With r2SCAN, we obtain for BaSr2Zr2SnO9 (space group Cmmm) a ρ of 5.915 g/cm^3, an average nearest-neighbor distance of 2.227 Å, a lattice parameter a of 5.845 Å, a cell parameter along the b axis of 17.54 Å, a unit cell dimension c of 4.151 Å and an average bond length from Ba to its 12 closest atoms of 2.948 Å.
Calculations on tetragonal PtAu (space group P4/mmm, tetragonal) with r2SCAN yield a ρ of 19.94 g/cm^3, an average nearest-neighbor distance of 2.827 Å, an average bond length from Pt to its 12 closest atoms of 2.848 Å and an average bond length from Au to its 12 closest atoms of 2.848 Å.
With r2SCAN, we obtain for monoclinic Si5Ge11 (space group Pm, monoclinic) a ρ of 4.463 g/cm^3, an average nearest-neighbor distance of 2.403 Å, a lattice parameter a of 6.827 Å, a cell parameter along the b axis of 3.951 Å, a unit cell dimension c of 12.96 Å and a cell angle beta (conventional cell) of 90.02 deg.
Calculations on Ag2LuB6 (space group Cmmm) with PBEsol yield a ρ of 8.136 g/cm^3, an average nearest-neighbor distance of 2.026 Å, a lattice parameter a of 3.131 Å, a cell parameter along the b axis of 15.75 Å, a unit cell dimension c of 3.772 Å and an average bond length from Ag to its 12 closest atoms of 2.584 Å.
With PBE, we obtain for Ag2AlIn (space group Pmm2) a ρ of 7.691 g/cm^3, an average nearest-neighbor distance of 2.859 Å, an average bond length from Al to its 12 closest atoms of 2.991 Å and an average bond length from In to its 12 closest atoms of 3.057 Å.
Calculations on EuLuV2Se8 (space group I-4m2) with PBEsol yield a ρ of 5.436 g/cm^3, an average nearest-neighbor distance of 2.357 Å, a lattice parameter a of 9.326 Å, a unit cell dimension c of 7.451 Å, an average bond length from Eu to its 8 closest atoms of 2.993 Å and an average bond length from Lu to its 8 closest atoms of 2.906 Å.
Calculations on monoclinic Si4GeC3 (space group Pm, monoclinic) with PBE yield a ρ of 3.452 g/cm^3, an average nearest-neighbor distance of 1.855 Å, a lattice parameter a of 5.832 Å, a cell parameter along the b axis of 3.234 Å, a unit cell dimension c of 5.970 Å and a cell angle beta (conventional cell) of 109.2 deg.
Calculations on orthorhombic ZrSnSiGeO8 (space group Pmmm, orthorhombic) with r2SCAN yield a ρ of 5.680 g/cm^3, an average nearest-neighbor distance of 1.909 Å, a lattice parameter a of 3.010 Å, a cell parameter along the b axis of 6.444 Å, a unit cell dimension c of 6.613 Å and an average bond length from Sn to its 6 closest atoms of 2.006 Å.
With PBEsol, we obtain for Mn3Fe2Pt3Ni4 (space group Pm) (remark: not the ground state) a ρ of 12.49 g/cm^3, an average nearest-neighbor distance of 2.535 Å, a lattice parameter a of 5.163 Å, a cell parameter along the b axis of 3.632 Å, a unit cell dimension c of 8.160 Å and a cell angle beta (conventional cell) of 107.7 deg.
With r2SCAN, we obtain for SnSi4GeC6 (space group Cm) a ρ of 4.529 g/cm^3, an average nearest-neighbor distance of 1.905 Å, a lattice parameter a of 16.58 Å, a cell parameter along the b axis of 3.186 Å, a unit cell dimension c of 5.533 Å and a cell angle beta (conventional cell) of 109.5 deg.
Calculations on alpha-quartz GeO2 (space group P3221) with PBEsol yield a ρ of 4.251 g/cm^3, an average nearest-neighbor distance of 1.752 Å, a lattice parameter a of 4.987 Å, a unit cell dimension c of 5.691 Å and an average bond length from Ge to its 4 closest atoms of 1.755 Å. Measurements on GeO2 (P3221) find a density of 4.228 g/cm³ (hexagonal, α-quartz type) and a = 4.984, c = 5.648 Å (α-quartz type).
With PBE, we obtain for K2TaBiO6 (space group Fm-3m) a ρ of 6.671 g/cm^3, an average nearest-neighbor distance of 2.195 Å, a lattice parameter a of 8.251 Å, an average bond length from Ta to its 6 closest atoms of 1.998 Å and an average bond length from Bi to its 6 closest atoms of 2.127 Å.
Calculations on CsRbHfF6 (space group P3m1) with PBE yield a ρ of 4.789 g/cm^3, an average nearest-neighbor distance of 2.250 Å, a lattice parameter a of 6.364 Å, a unit cell dimension c of 5.050 Å, an average bond length from Cs to its 12 closest atoms of 3.220 Å and an average bond length from Rb to its 12 closest atoms of 3.224 Å.
Calculations on orthorhombic Ni2TaCo6Al3 (space group Pmm2, orthorhombic) with PBEsol yield a ρ of 8.755 g/cm^3, an average nearest-neighbor distance of 2.438 Å, a lattice parameter a of 3.420 Å, a cell parameter along the b axis of 3.586 Å, a unit cell dimension c of 11.33 Å and an average bond length from Ni to its 12 closest atoms of 2.512 Å.
Calculations on tetragonal Pb4Zr2HfSnO12 (space group I4mm, tetragonal) with PBE yield a ρ of 8.502 g/cm^3, an average nearest-neighbor distance of 2.159 Å, a lattice parameter a of 5.885 Å, a unit cell dimension c of 16.92 Å, an average bond length from Sn to its 6 closest atoms of 2.095 Å and an average bond length from Hf to its 6 closest atoms of 2.096 Å.
Calculations on cubic Li8Na4Hg3Pb (space group Pm-3m, cubic) with r2SCAN yield a ρ of 4.877 g/cm^3, an average nearest-neighbor distance of 2.975 Å, a lattice parameter a of 6.880 Å, an average bond length from Pb to its 8 closest atoms of 2.987 Å and an average bond length from Hg to its 8 closest atoms of 2.977 Å.
With PBE, we obtain for rhombohedral YGa3O6 (space group R3, rhombohedral) a ρ of 5.907 g/cm^3, an average nearest-neighbor distance of 1.984 Å, a lattice parameter a of 5.249 Å, a unit cell dimension c of 13.93 Å, an average bond length from Y to its 6 closest atoms of 2.289 Å and an average bond length from Ga to its 6 closest atoms of 2.043 Å.
Calculations on Fe2Co2PdPtMnNi (space group R3m) with PBE yield a ρ of 10.30 g/cm^3, an average nearest-neighbor distance of 2.523 Å, a lattice parameter a of 2.700 Å, a unit cell dimension c of 49.37 Å, an average bond length from Ni to its 12 closest atoms of 2.641 Å and an average bond length from Mn to its 12 closest atoms of 2.659 Å.
With LDA, we obtain for InGa4AlSb6 (space group Pm) a ρ of 5.513 g/cm^3, an average nearest-neighbor distance of 2.635 Å, a lattice parameter a of 7.504 Å, a cell parameter along the b axis of 4.355 Å, a unit cell dimension c of 10.61 Å and a cell angle beta (conventional cell) of 90.05 deg.
With r2SCAN, we obtain for rhombohedral Li2TaNbO6 (space group R3, rhombohedral) a ρ of 6.048 g/cm^3, an average nearest-neighbor distance of 1.927 Å, an average bond length from Nb to its 6 closest atoms of 1.999 Å and an average bond length from Ta to its 6 closest atoms of 1.999 Å.
Calculations on monoclinic Bi3SbSe3Te3 (space group Cm, monoclinic) with PBE+D3(BJ) yield a ρ of 7.450 g/cm^3, an average nearest-neighbor distance of 2.928 Å, a lattice parameter a of 19.77 Å, a cell parameter along the b axis of 4.238 Å, a unit cell dimension c of 7.338 Å and a cell angle beta (conventional cell) of 97.13 deg.
With PBE, we obtain for orthorhombic Pb4Hf2TiSnO12 (space group Imm2, orthorhombic) a ρ of 9.046 g/cm^3, an average nearest-neighbor distance of 2.095 Å, a lattice parameter a of 8.184 Å, a cell parameter along the b axis of 8.235 Å, a unit cell dimension c of 8.413 Å and an average bond length from Ti to its 5 closest atoms of 1.965 Å.
With PBE, we obtain for trigonal Li2InGaO4 (space group P-3m1, trigonal) a ρ of 4.346 g/cm^3, an average nearest-neighbor distance of 1.862 Å, a lattice parameter a of 3.181 Å, a unit cell dimension c of 11.45 Å and an average bond length from Li to its 2 closest atoms of 1.773 Å.
Calculations on rhombohedral YSc3O6 (space group R3, rhombohedral) with LDA yield a ρ of 4.516 g/cm^3, an average nearest-neighbor distance of 2.054 Å, a lattice parameter a of 5.376 Å, a unit cell dimension c of 14.09 Å and an average bond length from Sc to its 6 closest atoms of 2.101 Å.